diamond cubic elemental silicon, substitutional Zn adjacent to the Fe interstitial, charge 0, spin 2, about Cs symmetry, nucleus: Si with 3 Si at 2.35 to 2.39 Å, 1 Zn at 2.47 Å and 1 Fe at 2.56 Å, 2.56 Å from the atom with the most spin, mean of 2 alike / DD-PBE0 on HSE06 geometries (remark: the isotropic part lacks core polarization) / ²⁹Si isotropic hf coupling (A$_{xx}$ + A$_{yy}$ + A$_{zz}$)/3: -14.1 MHz / A$_{dip}$(²⁹Si) (A∥ = A$_{iso}$ + 2A_dip): -4.35 MHz
4H-carborundum, Cl-on-C substitution adjacent to a Si vacancy, 4H polytype, charge +2, spin 3/2, on the hexagonal site of Si and the quasi-cubic site of C, about Cs symmetry, nucleus: Si with 4 C at 1.84 to 1.90 Å, 1.84 Å from the atom with the most spin / r2SCAN on HSE06 geometries (remark: a state with opposed spins is lower; the ground state is unsure; the isotropic part lacks core polarization) / ²⁹Si isotropic hf coupling (A$_{xx}$ + A$_{yy}$ + A$_{zz}$)/3: 11.9 MHz / A$_{dip}$(²⁹Si) (A∥ = A$_{iso}$ + 2A_dip): 0.25 MHz
β-trisilicon tetranitride, Fe-on-Si substitution, charge -2, spin 2, about Cs symmetry, nucleus: Si with 4 N at 1.65 to 1.76 Å, 3.02 Å from the atom with the most spin, mean of 2 alike / PBEsol on HSE06 geometries (remark: the isotropic part lacks core polarization) / ²⁹Si isotropic hf coupling (A$_{xx}$ + A$_{yy}$ + A$_{zz}$)/3: -1.61 MHz / A$_{dip}$(²⁹Si) (A∥ = A$_{iso}$ + 2A_dip): -0.57 MHz
α-quartz SiO2 (P3221), C on O's site next to interstitial Cu, charge +1, spin 1, about C1 symmetry, nucleus: Si with 3 O at 1.60 to 1.68 Å and 1 C at 1.79 Å, 1.79 Å from the atom with the most spin / DD-PBE0 on HSE06 geometries (remark: the ground state is unsure; the isotropic part lacks core polarization) / ²⁹Si isotropic hf coupling (A$_{xx}$ + A$_{yy}$ + A$_{zz}$)/3: 28.9 MHz / A$_{dip}$(²⁹Si) (A∥ = A$_{iso}$ + 2A_dip): -1.27 MHz